At the r2SCAN ΔSCF on r2SCAN+rVV10 geometries level, a C atom (bonded to 3 H and Al; one of 2 alike) of intact adsorbed AlMe2Cl on OH-terminated anatase TiO₂(001) (4.7 terminal OH nm⁻²) (coverage 0.78 per nm²) (remark: its lab check passed, but had no case like this; the real surface's full reconstruction is left out; at best metastable, as a reacted form is lower) shows a C 1s core-level binding energy (CLBE, from the surface's pre-adsorption vacuum level, aligned to one measured peak) of 288.35 eV.
According to PBEsol ΔSCF on r2SCAN+rVV10 geometries, a C atom (in C4H10N; bonded to 3 H and C; one of 2 alike) of the adsorbed product of the step SiH2(NEt2)2 → SiH2(NEt2)* + NEt2* on adsorbate-free Ge(100) with buckled Ge-Ge dimers in a p(2×2) arrangement (coverage 0.78 per nm²) (remark: its lab check passed, but had no case like this; the product may have lower forms) has a C 1s core-level binding energy (CLBE, from the surface's pre-adsorption vacuum level, aligned to one measured peak) of 289.63 eV.
At the PBEsol ΔSCF on r2SCAN+rVV10 geometries level, a C atom (in C2H3O2; bonded to 3 H and C) of reacted acetic acid (split into C2H3O2 (on Y) and H (on O)) on hydroxylated cubic bixbyite Y₂O₃(111) (3.1 bridging OH/nm²) (coverage 0.52 per nm²) (remark: its lab check passed, but had no case like this; other products may be lower) shows a C 1s core-level binding energy (CLBE, from the surface's pre-adsorption vacuum level, aligned to one measured peak) of 289.90 eV.
At the r2SCAN ΔSCF on r2SCAN+rVV10 geometries level, a C atom (bonded to H, O and 2 C) of intact adsorbed AlMe2(OiPr) on bare α-quartz SiO₂(0001), closed by siloxane bridges (coverage 0.70 per nm²) (remark: its lab check passed, but had no case like this) shows a C 1s core-level binding energy (CLBE, from the surface's pre-adsorption vacuum level, aligned to one measured peak) of 292.25 eV.